Calculated properties

Formula; Space group; System; Functional; Remark; Result; measured
rhombohedral AsI2Pd2; R3m; -; PBE; -; formation energy -0.24 eV per atom; -
tetragonal ordered K0.6Na0.4F; I4/mmm; -; r2SCAN; -; cell volume per atom 16.5 Å³/atom; -
cubic F3GaH4N; Fm-3m; -; r²SCAN+D4; -; formation energy -1.47 eV per atom; -
CoAlV2O8; Cm; -; r2SCAN; without LO-TO splitting; highest Γ-point phonon frequency 1001 cm⁻¹; -
trigonal Mo2S4Tl; P-3m1; -; r2SCAN; -; "volumetric mass density 6.15 g/cm³; energy relative to the most stable decomposition products 42 meV atom⁻¹; cohesive energy Ec 4.39 eV per atom; DOS at EF 0.50 per eV per atom"; -
trigonal scandia; P-3m1; -; HSE06; -; formation energy -3.59 eV per atom; Sc2O3 (Ia-3): formation enthalpy -1870 kJ/mol
BaAgAuSe2; I-4m2; -; r²SCAN+rVV10; -; formation energy -0.92 eV per atom; -
ZrBeZn; P63mc; -; r2SCAN; -; theoretical band gap Eg 0.00 eV; -
trigonal Al2CaGe2; P-3m1; -; phonons alone in PBEsol, at 300 K; -; electron mean free path at 300 K 13.7 nm; -
Ba4HfSn3O12; Im-3m; -; r2SCAN; -; cell volume per atom 14.2 Å³/atom; -
hexagonal S2ScY; P63/mmc; -; linear response in r²SCAN; -; electron-phonon coupling strength 0.50; -
trigonal K2Sb2Th; P-3m1; -; r²SCAN+rVV10; -; "volumetric mass density 4.96 g/cm³; cohesive energy Ec 3.49 eV per atom"; -
pyrite-type Ir3Te8; R-3; -; r²SCAN+rVV10; -; "transparency bandwidth above the lowest plasmon energy 0.04 eV; spectral width of the hyperbolic region 0.10 eV; C* 2; CIE L* 74; a* 1; CIE 1976 colour parameter b* -1"; -
orthorhombic AlNaSiTe4; I222; -; HSE06; -; theoretical minimum direct band gap 1.20 eV; -
triclinic CsI2O4Sb3; P1; -; r2SCAN; -; energy relative to the most stable decomposition products 81 meV atom⁻¹; -
hexagonal sodium peroxide; P-62m; -; the Bethe-Salpeter equation (on r²SCAN's bands); -; "BSE-calculated electron–hole binding energy of the lowest-lying spin-singlet exciton 2.870 eV; energy of the first bright exciton relative to the lowest singlet exciton 2044 meV; total oscillator strength of the lowest bright exciton 0.38 per nm³; energy of the lowest singlet exciton relative to the lowest triplet 1116.6 meV"; -
orthorhombic BaCaSn; Pnma; -; r²SCAN+rVV10; -; formation energy -0.84 eV per atom; -
rhombohedral In13N3; R3m; -; r²SCAN+rVV10, from the Fermi surface; -; mean free-carrier plasma frequency ωpl 5.54 eV; -
YAs2O4Cl; Amm2; -; r²SCAN+rVV10; -; "dn_avg/dP 17.23 10⁻³ per GPa; maximum stress-optic coefficient 24.03 per TPa; highest AO figure of merit for longitudinal acoustic waves 16.46 10⁻¹⁵ s³/kg; maximum Brillouin figure of merit n⁷p²/(ρv) 734 10⁻⁹ m² s/kg"; -
triclinic Cs2GaO6Re; P-1; -; r2SCAN; -; "volumetric mass density 4.77 g/cm³; energy relative to the most stable decomposition products 56 meV atom⁻¹"; -
paraelectric hexagonal GaO3Y; -; -; r2SCAN; -; formation energy -2.98 eV per atom; -
rhombohedral C2TaY; R-3m; -; PBEsol; -; cell volume per atom 12.8 Å³/atom; -
KVBr6; C2/c; element: K; a learned potential, harmonic, on a structure that the potential relaxed and DFT didn't; -; "lowest zone-center optical phonon frequency (MLIP, imaginary shown as negative) -71 cm⁻¹; highest zone-centre mode wavenumber from an ML force field neglecting LO/TO splitting 267 cm⁻¹; phonon ω_min over cell-doubling q (ML potential, < 0 if imaginary) -61 cm⁻¹; imaginary soft-mode frequency from an ML potential (most negative value, 0 if none) -71 cm⁻¹; highest phonon wavenumber calculated with a machine-learning force field 272 cm⁻¹"; -
cubic CuGeLi2; F-43m; -; anisotropic Eliashberg theory in PBEsol; -; critical temperature within the anisotropic Migdal–Eliashberg formalism 0.0 K; -